Relaxed structures from a DFT study of N on Si's site at the perfect screw dislocation in Si (Fd-3m)

They can include metastable forms and reference structures, such as a clean host or a free molecule. Learned potentials proposed many of the starting structures, and made any amorphous part.

The defect in the dipole's cell (NSi575, net moment 1 μB), relaxed in r2SCAN:
576
Lattice="20.3435 -18.8596 1.9249 19.8426 18.8596 -1.9245 0 0 15.3992" pbc="T T T"
Si 28.892 9.805 -0.957
Si 13.273 8.995 -0.716
Si 26.661 9.052 -0.738
Si 13.273 6.633 -0.641
Si 15.501 9.778 -0.561
Si 24.414 13.004 -0.576
Si 17.763 5.877 -0.463
Si 24.444 5.914 -0.528
Si 19.974 9.038 -0.495
Si 22.197 9.841 -0.535
Si 15.499 12.135 -0.534
Si 22.19 12.2 -0.487
Si 17.719 12.935 -0.454
Si 19.983 6.681 -0.449
Si 17.793 3.523 -0.319
Si 17.702 15.291 -0.324
Si 19.912 16.104 -0.298
Si 19.825 18.456 -0.067
Si 13.571 -0.451 0.049
Si 26.67 -0.38 0.045
Si 32.47 0.346 -0.027
Si 15.736 0.366 -0.028
Si 39.015 0.381 -0.02
Si 5.592 0.441 0.078
Si 24.642 -3.508 0.4
Si 13.504 -2.812 0.36
Si 5.484 2.786 0.356
Si 34.525 3.474 0.392
Si 26.862 -2.7 0.55
Si 28.736 0.571 0.486
Si 32.309 2.669 0.532
Si 11.319 -3.704 0.643
Si 7.716 3.512 0.606
Si 11.307 -6.025 0.717
Si 7.708 5.887 0.7
Si 29.145 -6.661 0.834
Si 30.013 6.657 0.846
Si 30.022 9.018 0.919
Si 9.056 -6.693 1.042
Si 9.923 6.658 1.045
Si 9.924 9.022 0.964
Si 31.364 -5.893 1.168
Si 31.356 -3.521 1.248
Si 27.759 6.007 1.183
Si 12.161 9.764 1.18
Si 25.55 9.837 1.237
Si 12.203 2.684 1.348
Si 27.742 3.692 1.277
Si 14.404 5.859 1.336
Si 25.547 12.204 1.298
Si 6.763 -2.666 1.377
Si 16.632 6.647 1.436
Si 23.327 6.701 1.407
Si 16.624 9.003 1.381
Si 23.32 9.059 1.372
Si 18.847 9.806 1.428
Si 14.384 12.91 1.384
Si 4.545 -3.491 1.497
Si 33.59 -2.797 1.522
Si 25.563 2.789 1.548
Si 14.423 3.497 1.488
Si 21.107 5.9 1.483
Si 18.838 12.162 1.467
Si 21.057 12.966 1.461
Si 10.286 -0.549 1.604
Si 18.918 2.735 1.64
Si 21.131 3.544 1.618
Si 21.03 15.321 1.599
Si 33.563 -0.456 1.865
Si 23.329 -0.383 1.933
Si 2.179 0.413 1.895
Si 12.406 0.358 1.883
Si 18.995 0.385 1.904
Si 25.491 0.43 1.868
Si 35.755 0.361 1.926
Si 16.786 -0.43 1.954
Si 6.672 -0.34 2.026
Si 19.143 -16.128 2.17
Si 21.358 -15.312 2.195
Si 21.277 -3.541 2.211
Si 16.833 -2.784 2.186
Si 21.34 -12.956 2.328
Si 19.087 -6.702 2.337
Si 21.305 -5.895 2.348
Si 14.621 -3.591 2.289
Si 23.487 -2.725 2.259
Si 35.663 2.705 2.263
Si 4.356 3.574 2.28
Si 16.88 -12.222 2.371
Si 23.56 -12.15 2.404
Si 16.874 -9.864 2.422
Si 23.562 -9.792 2.437
Si 19.095 -9.059 2.379
Si 14.632 -5.948 2.418
Si 14.659 -13.026 2.464
Si 25.788 -6.626 2.512
Si 10.155 -2.775 2.511
Si 12.414 -9.1 2.62
Si 25.782 -8.982 2.574
Si 12.418 -6.749 2.628
Si 28.039 -3.488 2.583
Si 31.152 3.494 2.573
Si 28.025 -5.857 2.697
Si 8.811 2.87 2.653
Si 31.151 5.855 2.703
Si 8.707 0.563 2.93
Si 28.746 0.611 2.936
Si 28.894 9.822 2.901
Si 7.936 -5.872 3.034
Si 11.056 5.856 3.04
Si 32.513 -6.747 3.09
Si 28.902 2.913 3.132
Si 26.662 9.073 3.15
Si 7.946 -3.501 3.153
Si 30.251 -2.756 3.186
Si 11.059 3.488 3.181
Si 13.281 6.641 3.227
Si 26.659 6.719 3.169
Si 13.276 9.004 3.159
Si 24.437 5.931 3.335
Si 15.506 9.778 3.292
Si 22.195 9.833 3.313
Si 15.503 12.132 3.319
Si 24.412 12.988 3.265
Si 34.718 -3.595 3.434
Si 17.758 5.87 3.386
Si 19.98 6.674 3.399
Si 19.971 9.031 3.353
Si 22.187 12.191 3.36
Si 17.721 12.937 3.402
Si 36.931 -2.788 3.544
Si 3.396 -2.722 3.481
Si 15.564 2.705 3.474
Si 17.784 3.513 3.528
Si 24.451 3.578 3.467
Si 17.7 15.293 3.532
Si 22.243 2.767 3.571
Si 19.91 16.105 3.56
Si 3.228 -0.38 3.815
Si 36.91 -0.437 3.794
Si 26.731 -0.334 3.766
Si 15.613 0.361 3.832
Si 22.284 0.418 3.843
Si 39.103 0.383 3.839
Si 19.835 18.455 3.838
Si 13.386 -0.457 3.931
Si 20.098 -0.402 3.865
Si 5.397 0.436 3.895
Si 32.508 0.364 3.854
Si 22.488 -16.097 4.095
Si 18.034 -15.344 4.136
Si 17.951 -3.569 4.128
Si 20.162 -2.754 4.107
Si 30.389 -0.543 4.119
Si 24.636 -3.487 4.245
Si 13.492 -2.803 4.208
Si 5.467 2.796 4.207
Si 34.528 3.489 4.249
Si 18.008 -12.988 4.275
Si 24.684 -12.932 4.332
Si 20.227 -12.18 4.265
Si 20.22 -9.823 4.306
Si 22.442 -9.017 4.348
Si 15.756 -6.727 4.332
Si 22.437 -6.658 4.298
Si 17.974 -5.924 4.257
Si 13.54 -12.242 4.435
Si 15.758 -9.084 4.364
Si 24.659 -5.849 4.393
Si 26.854 -2.664 4.366
Si 32.309 2.684 4.392
Si 26.907 -12.148 4.503
Si 13.54 -9.889 4.501
Si 26.909 -9.792 4.515
Si 11.26 -3.529 4.457
Si 7.654 3.688 4.492
Si 11.268 -5.905 4.553
Si 7.667 6.009 4.567
Si 29.146 -6.679 4.684
Si 30.017 6.655 4.696
Si 29.137 -9.038 4.759
Si 9.927 9.036 4.817
Si 30.02 9.016 4.769
Si 9.052 -6.673 4.901
Si 9.919 6.676 4.891
Si 31.4 -6.017 4.994
Si 31.417 -3.699 5.047
Si 27.799 5.901 5.054
Si 12.155 9.791 5.058
Si 25.536 9.859 5.101
Si 6.772 -2.699 5.198
Si 12.214 2.652 5.227
Si 27.806 3.537 5.163
Si 14.407 5.84 5.193
Si 16.627 9.001 5.234
Si 23.314 9.063 5.228
Si 25.534 12.216 5.159
Si 14.386 12.91 5.237
Si 4.552 -3.511 5.337
Si 14.433 3.475 5.347
Si 21.099 5.904 5.338
Si 16.632 6.642 5.289
Si 23.317 6.706 5.266
Si 18.851 9.803 5.279
Si 18.845 12.16 5.318
Si 21.065 12.968 5.311
Si 33.602 -2.813 5.359
Si 25.577 2.796 5.395
Si 21.04 15.325 5.448
Si 8.686 0.533 5.452
Si 18.91 2.737 5.491
Si 21.122 3.55 5.475
Si 33.669 -0.456 5.679
Si 6.565 -0.373 5.729
Si 18.979 0.386 5.745
Si 25.657 0.454 5.692
Si 16.786 -0.43 5.765
Si 23.447 -0.369 5.778
Si 2.197 0.413 5.81
Si 35.833 0.359 5.759
Si 12.302 0.325 5.877
Si 19.169 -16.126 6.022
Si 21.378 -15.314 6.045
Si 16.827 -2.782 6.029
Si 14.617 -3.593 6.136
Si 21.29 -3.529 6.066
Si 23.505 -2.712 6.116
Si 35.682 2.699 6.102
Si 4.355 3.576 6.14
Si 21.354 -12.958 6.179
Si 16.885 -12.212 6.224
Si 19.101 -9.05 6.233
Si 19.095 -6.693 6.192
Si 21.315 -5.885 6.201
Si 14.664 -13.015 6.323
Si 23.572 -12.153 6.256
Si 16.88 -9.855 6.275
Si 23.566 -9.796 6.287
Si 14.633 -5.949 6.261
Si 12.409 -9.091 6.445
Si 25.792 -9.011 6.418
Si 12.41 -6.733 6.432
Si 25.787 -6.649 6.354
Si 28.01 -3.496 6.402
Si 8.819 2.758 6.359
Si 31.13 3.476 6.431
Si 28.01 -5.861 6.536
Si 10.165 -2.885 6.504
Si 30.376 -0.592 6.604
Si 31.138 5.845 6.555
Si 28.89 9.812 6.749
Si 10.266 -0.578 6.779
Si 7.919 -5.867 6.894
Si 30.267 -2.892 6.885
Si 11.04 5.854 6.882
Si 32.501 -6.712 6.988
Si 7.917 -3.5 7.032
Si 11.028 3.484 7.003
Si 26.663 6.703 6.995
Si 13.277 8.985 7.006
Si 26.662 9.058 6.986
Si 28.93 2.736 7.073
Si 13.275 6.625 7.072
Si 15.502 9.777 7.143
Si 24.415 13.004 7.129
Si 17.763 5.877 7.241
Si 24.441 5.923 7.182
Si 19.974 9.038 7.208
Si 22.197 9.841 7.169
Si 15.502 12.135 7.172
Si 22.19 12.2 7.216
Si 34.722 -3.601 7.276
Si 3.415 -2.724 7.324
Si 15.581 2.709 7.336
Si 24.459 3.57 7.32
Si 19.983 6.681 7.255
Si 17.722 12.933 7.251
Si 36.924 -2.786 7.4
Si 22.247 2.764 7.417
Si 17.793 3.523 7.385
Si 17.698 15.288 7.38
Si 19.909 16.103 7.406
Si 32.395 0.306 7.542
Si 3.37 -0.38 7.683
Si 20.098 -0.4 7.705
Si 26.678 -0.353 7.705
Si 36.85 -0.439 7.685
Si 15.736 0.367 7.676
Si 22.311 0.414 7.671
Si 39.045 0.383 7.712
Si 19.834 18.455 7.658
Si 13.571 -0.451 7.751
Si 5.594 0.441 7.782
Si 28.818 0.502 7.941
Si 22.486 -16.092 7.962
Si 18.046 -15.34 7.981
Si 17.946 -3.563 7.976
Si 20.159 -2.752 7.956
Si 18.015 -12.986 8.122
Si 20.233 -12.178 8.112
Si 22.443 -6.658 8.149
Si 17.967 -5.92 8.107
Si 24.65 -3.496 8.094
Si 13.505 -2.812 8.061
Si 5.484 2.787 8.057
Si 34.527 3.461 8.082
Si 24.688 -12.926 8.194
Si 20.226 -9.822 8.156
Si 15.752 -9.084 8.215
Si 22.447 -9.014 8.197
Si 15.748 -6.726 8.184
Si 24.666 -5.851 8.239
Si 26.866 -2.669 8.228
Si 32.314 2.632 8.198
Si 13.526 -12.234 8.286
Si 13.525 -9.87 8.349
Si 11.32 -3.704 8.344
Si 7.716 3.514 8.306
Si 26.903 -12.122 8.403
Si 26.909 -9.77 8.393
Si 11.307 -6.024 8.419
Si 7.709 5.891 8.4
Si 29.146 -6.655 8.529
Si 30.015 6.659 8.547
Si 29.142 -9.021 8.613
Si 30.02 9.019 8.622
Si 9.055 -6.689 8.745
Si 9.923 6.663 8.745
Si 9.923 9.03 8.664
Si 31.356 -5.882 8.866
Si 31.348 -3.503 8.934
Si 27.785 5.94 8.9
Si 12.152 9.789 8.887
Si 12.203 2.683 9.049
Si 27.795 3.599 8.989
Si 14.406 5.854 9.043
Si 25.549 9.842 8.95
Si 25.547 12.208 9.005
Si 6.764 -2.667 9.078
Si 16.631 6.649 9.138
Si 23.326 6.703 9.116
Si 16.624 9.005 9.085
Si 23.32 9.061 9.078
Si 18.846 9.806 9.13
Si 14.377 12.922 9.083
Si 4.546 -3.492 9.2
Si 33.588 -2.818 9.188
Si 25.585 2.785 9.248
Si 14.423 3.494 9.192
Si 21.106 5.901 9.188
Si 18.838 12.161 9.17
Si 21.057 12.966 9.163
Si 10.286 -0.549 9.303
Si 18.919 2.735 9.344
Si 21.132 3.545 9.327
Si 21.028 15.32 9.301
Si 33.425 -0.487 9.504
Si 35.657 0.342 9.616
Si 2.186 0.415 9.608
Si 12.404 0.357 9.584
Si 18.994 0.385 9.616
Si 25.586 0.437 9.589
Si 16.785 -0.431 9.66
Si 23.399 -0.377 9.651
Si 6.676 -0.34 9.727
Si 19.152 -16.124 9.882
Si 21.365 -15.304 9.902
Si 21.287 -3.537 9.912
Si 16.833 -2.785 9.889
Si 21.349 -12.946 10.032
Si 19.091 -6.7 10.038
Si 21.311 -5.892 10.049
Si 14.62 -3.591 9.992
Si 23.501 -2.723 9.961
Si 35.634 2.68 9.965
Si 4.359 3.579 9.983
Si 16.88 -12.225 10.071
Si 23.57 -12.135 10.107
Si 16.875 -9.866 10.122
Si 23.578 -9.771 10.139
Si 19.097 -9.058 10.08
Si 14.632 -5.948 10.121
Si 14.657 -13.034 10.16
Si 25.823 -6.579 10.208
Si 10.155 -2.774 10.212
Si 31.159 3.478 10.233
Si 12.413 -9.1 10.324
Si 25.802 -8.947 10.272
Si 12.417 -6.749 10.331
Si 28.102 -3.366 10.262
Si 28.071 -5.774 10.384
Si 29.072 0.328 10.446
Si 8.812 2.871 10.352
Si 31.15 5.839 10.394
Si 8.71 0.564 10.63
Si 28.895 9.818 10.603
Si 7.936 -5.871 10.737
Si 11.056 5.858 10.738
Si 32.496 -6.712 10.796
Si 30.32 -2.445 10.801
Si 28.986 2.69 10.798
Si 26.669 9.052 10.848
Si 7.947 -3.5 10.854
Si 11.059 3.49 10.88
Si 13.279 6.648 10.925
Si 26.674 6.688 10.866
Si 13.271 9.013 10.855
N 30.476 -0.639 11.009
Si 24.445 5.922 11.036
Si 15.501 9.787 10.992
Si 22.193 9.835 11.015
Si 15.494 12.144 11.02
Si 24.41 12.995 10.966
Si 34.7 -3.582 11.13
Si 17.756 5.87 11.087
Si 19.977 6.676 11.1
Si 19.971 9.032 11.054
Si 22.188 12.193 11.062
Si 17.715 12.941 11.101
Si 36.914 -2.786 11.242
Si 3.394 -2.72 11.181
Si 15.564 2.702 11.175
Si 17.782 3.514 11.228
Si 24.468 3.568 11.168
Si 17.689 15.297 11.229
Si 22.256 2.763 11.272
Si 19.901 16.106 11.258
Si 26.923 -0.368 11.438
Si 32.084 0.139 11.418
Si 3.238 -0.379 11.519
Si 36.836 -0.436 11.486
Si 15.607 0.358 11.532
Si 22.316 0.413 11.546
Si 39.053 0.379 11.538
Si 19.821 18.456 11.523
Si 13.381 -0.458 11.631
Si 20.119 -0.404 11.565
Si 5.404 0.438 11.597
Si 22.491 -16.093 11.8
Si 18.012 -15.358 11.839
Si 17.954 -3.571 11.828
Si 20.167 -2.756 11.807
Si 24.645 -3.494 11.942
Si 13.49 -2.804 11.909
Si 5.471 2.798 11.907
Si 34.434 3.384 11.943
Si 17.995 -13.002 11.976
Si 24.689 -12.924 12.033
Si 20.218 -12.187 11.966
Si 20.218 -9.829 12.007
Si 22.442 -9.019 12.048
Si 15.755 -6.733 12.033
Si 22.442 -6.661 11.996
Si 17.973 -5.928 11.957
Si 13.535 -12.257 12.131
Si 15.754 -9.092 12.064
Si 24.666 -5.851 12.092
Si 26.867 -2.68 12.068
Si 32.173 2.526 12.062
Si 26.911 -12.135 12.202
Si 13.538 -9.901 12.201
Si 26.916 -9.775 12.213
Si 11.259 -3.53 12.158
Si 7.656 3.692 12.191
Si 11.266 -5.907 12.255
Si 7.669 6.014 12.264
Si 29.147 -6.641 12.371
Si 30.021 6.632 12.39
Si 29.142 -9.01 12.452
Si 9.925 9.049 12.508
Si 30.02 8.999 12.466
Si 9.052 -6.676 12.602
Si 9.92 6.685 12.586
Si 31.366 -5.883 12.659
Si 31.384 -3.518 12.705
Si 27.82 5.828 12.729
Si 12.144 9.83 12.735
Si 27.85 3.434 12.829
Si 25.536 9.861 12.788
Si 6.773 -2.697 12.898
Si 12.213 2.653 12.926
Si 14.406 5.84 12.887
Si 16.625 9.003 12.931
Si 23.315 9.06 12.925
Si 25.534 12.217 12.853
Si 14.374 12.925 12.937
Si 4.551 -3.506 13.037
Si 14.432 3.476 13.045
Si 21.099 5.904 13.034
Si 16.63 6.644 12.987
Si 23.319 6.703 12.961
Si 18.848 9.805 12.977
Si 18.842 12.163 13.015
Si 21.063 12.97 13.009
Si 33.597 -2.8 13.074
Si 25.602 2.767 13.087
Si 21.038 15.327 13.144
Si 8.689 0.535 13.152
Si 18.911 2.736 13.186
Si 21.124 3.549 13.168
Si 33.443 -0.457 13.316
Si 6.57 -0.371 13.43
Si 35.678 0.344 13.416
Si 18.977 0.383 13.433
Si 25.759 0.426 13.362
Si 16.784 -0.434 13.459
Si 23.509 -0.378 13.463
Si 2.188 0.412 13.502
Si 12.301 0.326 13.577
Si 19.154 -16.131 13.723
Si 21.368 -15.318 13.745
Si 16.825 -2.785 13.727
Si 14.615 -3.597 13.835
Si 21.294 -3.535 13.764
Si 23.514 -2.72 13.814
Si 35.64 2.681 13.796
Si 4.354 3.574 13.837
Si 21.349 -12.962 13.878
Si 16.846 -12.256 13.923
Si 19.086 -9.069 13.931
Si 19.089 -6.707 13.89
Si 21.312 -5.893 13.899
Si 14.614 -13.089 14.018
Si 23.569 -12.154 13.955
Si 16.86 -9.887 13.974
Si 23.566 -9.797 13.987
Si 14.63 -5.953 13.96
Si 12.406 -9.1 14.144
Si 25.793 -9.009 14.118
Si 12.408 -6.741 14.131
Si 25.79 -6.647 14.058
Si 28.004 -3.489 14.11
Si 8.821 2.761 14.058
Si 31.099 3.431 14.136
Si 28.015 -5.855 14.241
Si 10.164 -2.883 14.204
Si 31.127 5.813 14.254
Si 10.266 -0.576 14.48
Si 7.919 -5.867 14.593
Si 30.244 -2.837 14.607
Si 11.039 5.858 14.577
Si 32.479 -6.658 14.651
Si 7.916 -3.5 14.732
Si 11.028 3.487 14.7
Si 26.663 6.698 14.652
Si 28.907 2.733 14.828
Si 30.419 -0.555 14.865
Si 34.71 -3.586 14.994
Si 3.413 -2.722 15.022
Si 15.581 2.71 15.032
Si 24.463 3.559 15.003
Si 36.916 -2.782 15.1
Si 22.247 2.761 15.106
Si 36.806 -0.433 15.33
Si 22.309 0.408 15.334
Si 3.366 -0.378 15.375
Si 20.095 -0.405 15.384
Si 20.157 -2.756 15.65
Si 22.484 -16.094 15.658
Si 18.014 -15.356 15.675
Si 17.944 -3.567 15.672
Si 17.998 -13 15.818
Si 20.219 -12.189 15.808
Si 22.434 -6.668 15.847
Si 17.964 -5.926 15.804
Si 24.687 -12.929 15.892
Si 20.216 -9.833 15.853
Si 15.745 -9.094 15.913
Si 22.438 -9.025 15.895
Si 15.744 -6.734 15.881
Si 24.657 -5.865 15.941
Si 13.512 -12.257 15.985
Si 13.519 -9.886 16.045
Si 26.903 -12.126 16.101
Si 26.908 -9.774 16.093
Si 29.142 -9.025 16.311
